LiAg₆Ni₄O₁₂ (P2/m) by r2SCAN => formation energy -0.70 eV per atom
Ir6Ge (P63/mmc) by r2SCAN => magnetic moment 0.00 μB per atom
CuAu-ordered GaSb₀.₅As₀.₅ (P-4m2) by r2SCAN+rVV10 => bulk modulus 64 GPa
Ba₃Ti₂ReO₆(BO₃)₂ (Ima2) by r2SCAN => volume 13.0 Å³ per atom
Ca₃Hf₂Ge (Pm) by PET-OMat, harmonic, on a structure that the potential relaxed and DFT didn't => lowest optical phonon at Γ (negative if imaginary) by a learned potential 7 cm⁻¹, highest phonon at Γ without the LO shift by a learned potential 221 cm⁻¹, lowest phonon among the waves that double the cell (negative if imaginary) by a learned potential -35 cm⁻¹, most imaginary phonon (negative, or 0 if there is none) by a learned potential -35 cm⁻¹, top of the phonon spectrum by a learned potential 221 cm⁻¹
BiAlSe₂F₄ (P1) by r2SCAN+rVV10 => volume 18.2 Å³ per atom
Tl₂CuFeGa₂Te₆ (P-4m2) by r2SCAN+rVV10 => bulk modulus 40 GPa
CrSi4O11 (P21) by r2SCAN+U+rVV10 => theoretical least direct gap 1.81 eV
half-Heusler LiMgSb (F-43m) by r2SCAN+rVV10 => shear modulus 30 GPa, Young's modulus 72 GPa
Co2NiPt (Ama2) by r2SCAN => density 12.88 g/cm³, energy above competing phases 17 meV/atom, cohesive energy 5.05 eV/atom, states at Fermi level 0.74 per eV per atom
TiSbO₂ (C2/c) by r2SCAN+U => volume 16.5 Å³ per atom
MgHf₂Ta₂C₂ (P3m1) by r2SCAN => formation energy -0.61 eV per atom